r2SCAN-L gives K₄PdPtS₄ (Cm, no. 8) an E_mix (ref. K₂PtS₂ and K₂PdS₂, both Cmc21) of 0.023 meV atom⁻¹.